DFT results

PBEsol gives monoclinic HfO2, space group P21/c, doped with strontium (3.12% of cation sites) and containing 1.56% compensating oxygen vacancies (lattice-matched to the polar phase's (001) plane under +1% biaxial strain, own minimum-energy orientation, cation disorder from a single Hf31SrO63 SQS) (remark: not checked against measurements) an energy relative to the polar Pca21 film of -45.4 meV per formula unit.
HSE06 on r2SCAN+rVV10 geometries predicts that aluminum-doped ZrO2 in the polar Pca2_1 phase, Al on 6.25% of cation sites with compensating V_O on 1.56% of O sites (lattice-matched to the polar phase's (001) plane under -2% biaxial strain, own minimum-energy orientation, cation disorder from a single Zr30Al2O63 SQS) (remark: not checked against measurements) has an energy relative to the polar Pca21 film of -17.0 meV per formula unit.
LDA gives the polar o-phase of HfO2 (Pca2₁) (pinned to the (111) surface mesh of the polar phase at +1% biaxial strain, own lowest-energy film orientation) (remark: not checked against measurements) an energy relative to the polar Pca21 film of 0.0 meV per formula unit.
LDA gives polar orthorhombic (Pca21) ZrO2 with Ti on 6.25% of the cation sites (clamped to the polar phase's (001) plane at -2% biaxial strain, in its own lowest orientation, one quasi-random Zr30Ti2O64 cell) (remark: not checked against measurements) an energy relative to the polar Pca21 film of -22.0 meV per formula unit.
r2SCAN+rVV10 gives antipolar orthorhombic (Pbca) Hf0.5Zr0.5O2 with Ga on 6.25% of the cation sites and compensating vacancies on 1.56% of the O sites (clamped to the polar phase's (001) plane at -3% biaxial strain, in its own lowest orientation, one quasi-random Hf15Zr15Ga2O63 cell) (remark: not checked against measurements) an energy relative to the polar Pca21 film of -73.6 meV per formula unit.
r2SCAN predicts that antipolar o-Hf0.5Zr0.5O2 (Pbca) with 6.25% Gd cation substitution compensated by 1.56% vacancies on the O sublattice (lattice-matched to the polar phase's (111) plane under +3% biaxial strain, own minimum-energy orientation, cation disorder from a single Hf15Zr15Gd2O63 SQS) (remark: not checked against measurements) has an energy relative to the polar Pca21 film of -8.9 meV per formula unit.
r2SCAN predicts that monoclinic ZrO2, space group P21/c, doped with calcium (3.12% of cation sites) and containing 1.56% compensating oxygen vacancies (lattice-matched to the polar phase's (111) plane under +3% biaxial strain, own minimum-energy orientation, cation disorder from a single Zr31CaO63 SQS) (remark: not checked against measurements) has an energy relative to the polar Pca21 film of -42.4 meV per formula unit.
PBEsol predicts that the polar o-phase of Hf0.5Zr0.5O2 (Pca2₁) (lattice-matched to the polar phase's (111) plane under -2% biaxial strain, own minimum-energy orientation, cation disorder from a single Hf16Zr16O64 SQS) (remark: not checked against measurements) has an energy relative to the polar Pca21 film of -0.4 meV per formula unit.
PBEsol gives monoclinic ZrO2, space group P21/c, doped with magnesium (3.12% of cation sites) and containing 1.56% compensating oxygen vacancies (lattice-matched to the polar phase's (111) plane under +1% biaxial strain, own minimum-energy orientation, cation disorder from a single Zr31MgO63 SQS) (remark: not checked against measurements; the monoclinic phase is strongly distorted) an energy relative to the polar Pca21 film of 17.2 meV per formula unit.
r2SCAN+rVV10 predicts that polar orthorhombic (Pca21) ZrO2 with Gd on 6.25% of the cation sites and compensating vacancies on 1.56% of the O sites (clamped to the polar phase's (111) plane at +1% biaxial strain, in its own lowest orientation, one quasi-random Zr30Gd2O63 cell) (remark: not checked against measurements) has an energy relative to the polar Pca21 film of 0.0 meV per formula unit.
HSE06 on r2SCAN+rVV10 geometries predicts that monoclinic P21/c Hf0.5Zr0.5O2 doped with 6.25% Ti on the cation sites (lattice-matched to the polar phase's (001) plane under -1% biaxial strain, own minimum-energy orientation, cation disorder from a single Hf15Zr15Ti2O64 SQS) (remark: not checked against measurements) has an energy relative to the polar Pca21 film of -57.4 meV per formula unit.
r2SCAN+rVV10 gives centrosymmetric orthorhombic (Pbcn) HfO2 with Ce dopants on 6.25% of the metal sites (lattice-matched to the polar phase's (111) plane under +2% biaxial strain, own minimum-energy orientation, cation disorder from a single Hf30Ce2O64 SQS) (remark: not checked against measurements) an energy relative to the polar Pca21 film of 48.9 meV per formula unit.
r2SCAN predicts that antipolar o-Hf0.5Zr0.5O2 (Pbca) with 6.25% Sc cation substitution compensated by 1.56% vacancies on the O sublattice (lattice-matched to the polar phase's (001) plane under -1% biaxial strain, own minimum-energy orientation, cation disorder from a single Hf15Zr15Sc2O63 SQS) (remark: not checked against measurements) has an energy relative to the polar Pca21 film of -15.8 meV per formula unit.
PBEsol predicts that the tetragonal P42/nmc phase of HfO2 with 1.56% of the O sublattice left vacant without charge compensation (constrained to polar-phase (111) (ε_biaxial = 0%), own most stable orientation, Hf32O63 per cell) (remark: the same calculation in r2SCAN+rVV10 missed its lab check) has an energy relative to the polar Pca21 film of 73.4 meV per formula unit.
r2SCAN predicts that the polar o-phase of ZrO2 (Pca2₁) (pinned to the (001) surface mesh of the polar phase at +2% biaxial strain, own lowest-energy film orientation) (remark: not checked against measurements) has an energy relative to the polar Pca21 film of -11.4 meV per formula unit.
r2SCAN predicts that Ge-doped polar orthorhombic ZrO2 (Pca2₁) with Ge on 6.25% of cation sites (lattice-matched to the polar phase's (111) plane under +1% biaxial strain, own minimum-energy orientation, cation disorder from a single Zr30Ge2O64 SQS) (remark: not checked against measurements) has an energy relative to the polar Pca21 film of 0.0 meV per formula unit.
HSE06 on r2SCAN+rVV10 geometries predicts that monoclinic HfO2, space group P21/c, doped with magnesium (3.12% of cation sites) and containing 1.56% compensating oxygen vacancies (lattice-matched to the polar phase's (001) plane under +3% biaxial strain, own minimum-energy orientation, cation disorder from a single Hf31MgO63 SQS) (remark: not checked against measurements) has an energy relative to the polar Pca21 film of -123.3 meV per formula unit.
HSE06 on r2SCAN+rVV10 geometries gives polar orthorhombic (Pca21) ZrO2 with Y on 6.25% of the cation sites and compensating vacancies on 1.56% of the O sites (clamped to the polar phase's (001) plane at -1% biaxial strain, in its own lowest orientation, one quasi-random Zr30Y2O63 cell) (remark: not checked against measurements) an energy relative to the polar Pca21 film of 0.0 meV per formula unit.
HSE06 on r2SCAN+rVV10 geometries predicts that the antipolar Pbca phase of Hf0.5Zr0.5O2 with 6.25% Ce substitution on the cation sublattice (lattice-matched to the polar phase's (001) plane under +2% biaxial strain, own minimum-energy orientation, cation disorder from a single Hf15Zr15Ce2O64 SQS) (remark: not checked against measurements) has an energy relative to the polar Pca21 film of -6.9 meV per formula unit.
r2SCAN+rVV10 predicts that polar orthorhombic (Pca21) Hf0.5Zr0.5O2 with Mg on 3.12% of the cation sites and compensating vacancies on 1.56% of the O sites (clamped to the polar phase's (111) plane at +3% biaxial strain, in its own lowest orientation, one quasi-random Zr16Hf15MgO63 cell) (remark: not checked against measurements) has an energy relative to the polar Pca21 film of 0.0 meV per formula unit.
LDA gives monoclinic P21/c ZrO2 doped with 6.25% Si on the cation sites (lattice-matched to the polar phase's (001) plane under -2% biaxial strain, own minimum-energy orientation, cation disorder from a single Zr30Si2O64 SQS) (remark: not checked against measurements; the monoclinic phase is strongly distorted) an energy relative to the polar Pca21 film of -24.4 meV per formula unit.
HSE06 on r2SCAN+rVV10 geometries gives Si-doped polar orthorhombic Hf0.5Zr0.5O2 (Pca2₁) with Si on 6.25% of cation sites (lattice-matched to the polar phase's (111) plane under -2% biaxial strain, own minimum-energy orientation, cation disorder from a single Hf15Zr15Si2O64 SQS) (remark: not checked against measurements) an energy relative to the polar Pca21 film of 0.0 meV per formula unit.
LDA predicts that Si-doped polar orthorhombic HfO2 (Pca2₁) with Si on 6.25% of cation sites (lattice-matched to the polar phase's (111) plane under -1% biaxial strain, own minimum-energy orientation, cation disorder from a single Hf30Si2O64 SQS) (remark: not checked against measurements) has an energy relative to the polar Pca21 film of 0.0 meV per formula unit.
HSE06 on r2SCAN+rVV10 geometries predicts that lanthanum-doped tetragonal Hf0.5Zr0.5O2 (space group P42/nmc) with La on 6.25% of its cation sites and compensating vacancies on 1.56% of its O sites (lattice-matched to the polar phase's (111) plane under -2% biaxial strain, own minimum-energy orientation, cation disorder from a single Hf15Zr15La2O63 SQS) (remark: the same calculation in r2SCAN+rVV10 missed its lab check; the tetragonal cell is distorted, and is tetragonal only on average) has an energy relative to the polar Pca21 film of -19.9 meV per formula unit.
PBEsol predicts that aluminum-doped tetragonal HfO2 (space group P42/nmc) with Al on 6.25% of its cation sites and compensating vacancies on 1.56% of its O sites (lattice-matched to the polar phase's (001) plane under +2% biaxial strain, own minimum-energy orientation, cation disorder from a single Hf30Al2O63 SQS) (remark: the same calculation in r2SCAN+rVV10 missed its lab check; the tetragonal cell is distorted, and is tetragonal only on average) has an energy relative to the polar Pca21 film of 21.9 meV per formula unit.
PBEsol gives monoclinic P21/c Hf0.5Zr0.5O2 doped with 6.25% Ge on the cation sites (lattice-matched to the polar phase's (111) plane under +1% biaxial strain, own minimum-energy orientation, cation disorder from a single Hf15Zr15Ge2O64 SQS) (remark: not checked against measurements; the monoclinic phase is strongly distorted) an energy relative to the polar Pca21 film of 28.3 meV per formula unit.
HSE06 on r2SCAN+rVV10 geometries predicts that calcium-doped Hf0.5Zr0.5O2 in the polar Pca2_1 phase, Ca on 3.12% of cation sites with compensating V_O on 1.56% of O sites (lattice-matched to the polar phase's (001) plane under +2% biaxial strain, own minimum-energy orientation, cation disorder from a single Zr16Hf15CaO63 SQS) (remark: not checked against measurements) has an energy relative to the polar Pca21 film of -14.1 meV per formula unit.
HSE06 on r2SCAN+rVV10 geometries gives tetragonal ZrO2:Ce (P42/nmc, Ce at 6.25% of cations) (lattice-matched to the polar phase's (001) plane under -1% biaxial strain, own minimum-energy orientation, cation disorder from a single Zr30Ce2O64 SQS) (remark: the same calculation in r2SCAN+rVV10 missed its lab check) an energy relative to the polar Pca21 film of 20.6 meV per formula unit.
r2SCAN+rVV10 gives aluminum-doped tetragonal Hf0.5Zr0.5O2 (space group P42/nmc) with Al on 6.25% of its cation sites and compensating vacancies on 1.56% of its O sites (lattice-matched to the polar phase's (111) plane under +1% biaxial strain, own minimum-energy orientation, cation disorder from a single Hf15Zr15Al2O63 SQS) (remark: this method missed its lab check; the tetragonal cell is distorted, and is tetragonal only on average) an energy relative to the polar Pca21 film of 15.3 meV per formula unit.
PBEsol predicts that antipolar o-Hf0.5Zr0.5O2 (Pbca) with 6.25% Y cation substitution compensated by 1.56% vacancies on the O sublattice (lattice-matched to the polar phase's (001) plane under +2% biaxial strain, own minimum-energy orientation, cation disorder from a single Hf15Zr15Y2O63 SQS) (remark: not checked against measurements) has an energy relative to the polar Pca21 film of -19.4 meV per formula unit.
r2SCAN+rVV10 gives calcium-doped HfO2 in the polar Pca2_1 phase, Ca on 3.12% of cation sites with compensating V_O on 1.56% of O sites (lattice-matched to the polar phase's (001) plane under +3% biaxial strain, own minimum-energy orientation, cation disorder from a single Hf31CaO63 SQS) (remark: not checked against measurements) an energy relative to the polar Pca21 film of -27.7 meV per formula unit.